Calculated properties

With G0W0 with spin-orbit coupling, we obtain for AgAsCaO4 (Pnma, no. 62) a calculated band gap of 4.09 eV.
With r2SCAN+rVV10, we obtain for ZnAl2GeN4 (Pmn21) a bulk modulus of 202 GPa.
Calculations on V(In) (q = 0) in InLa2Te (P4/mmm, no. 123) (In-rich conditions) with DFT (r2SCAN) yield a formation energy of 1.57 eV.
With DFT (r2SCAN), we obtain for an Ir6NbTi5(123) slab (Immm, no. 71) a work function of 4.37 eV.
Calculations on a HfO8Sr6(111) slab (Fm-3m, no. 225) with DFT (r2SCAN) yield a surface energy of 1.25 J/m².
With DFT (r2SCAN), we obtain for V(Al) (q = 0) in Al3MnPd4 (R-3m, no. 166) (Al-rich conditions) a formation energy of 1.97 eV.
Calculations on a chalcopyrite As2BeGe(213) slab with r2SCAN+rVV10 (remark: may be polar) yield a surface energy of 1.21 J/m².
Calculations on CdCsGdS3 (Cmcm, no. 63) with DFT (r2SCAN) yield a formation energy of -1.67 eV per atom.
Calculations on CdCu4Pb2S8Zn (P-42m, no. 111) with a search for surface states (r2SCAN, from the crystal's gap and with no slab) (remark: with no slab calculated) yield a calculated semilocal surface band gap of 0.00 eV.
Calculations on CaH4Rb2 (I4/mmm, no. 139) with DD-RSH-CAM with spin-orbit coupling yield a calculated band gap of 6.23 eV.
With DFT (r2SCAN), we obtain for AlGa3Y3 (C2/m, no. 12) a formation energy of -0.72 eV per atom.
Calculations on a ClIPt(11-1) slab (P-1, no. 2) with r2SCAN+rVV10 yield a surface energy of 0.17 J/m².
Calculations on OsSi2 (Cmce) with hybrid DFT (HSE06) yield a calculated least direct gap of 1.59 eV.
With r2SCAN+rVV10, we obtain for InNbS2 (P-6m2) a net magnetic moment of 0.00 μB per atom.
With DFT (r2SCAN), we obtain for an Al7Ba2Si(113) slab (P4mm, no. 99) a surface energy of 0.81 J/m².
With DFT (r2SCAN), we obtain for a CuGaHg2S4(001) slab (Cm, no. 8) a surface energy of 0.29 J/m².
Calculations on Ca2In (Pnma, no. 62) with r2SCAN+rVV10 yield a formation energy of -0.47 eV per atom.
Calculations on a Mn3NiP2(010) slab (Pmc2_1, no. 26) with RPBE yield an adsorption energy of whole N2 in RPBE of -0.14 eV.
Calculations on HgMg3Te4 (P-43m, no. 215) with hybrid DFT (HSE06) yield a calculated band gap of 1.98 eV.
Calculations on Cd2CuGaTe4 (I-4, no. 82) with hybrid DFT (HSE06) yield a calculated least direct gap of 1.26 eV, a calculated band gap with spin-orbit coupling of 1.00 eV, a density of 5.77 g/cm³ and an energy above competing phases of 12 meV/atom.
With r2SCAN+rVV10, we obtain for SbSeTh (P4/nmm, no. 129) a net magnetic moment of 0.00 μB per atom.
Calculations on Be2Hf2In (P4/mbm, no. 127) with DFT (r2SCAN) yield a shear modulus of 99 GPa and a Young's modulus of 235 GPa.
With DFT (r2SCAN), we obtain for Al2Au2Th (P4/nmm, no. 129) an elongation of the equilibrium shape of 1.02, a flatness of the equilibrium shape of 1, a share of the equilibrium shape on its main form of face of 39 %, a mean surface energy of the equilibrium shape of 1.432 J/m², a formation energy of a 5 nm particle of -0.547 eV per atom and a sphericity of the equilibrium shape of 0.96.
Calculations on MgSi (Cmcm, no. 63) with DFT (r2SCAN) yield a density of 2.34 g/cm³, an energy above competing phases of 144 meV/atom, a cohesive energy of 3.20 eV/atom and a states at Fermi level of 0.31 per eV per atom.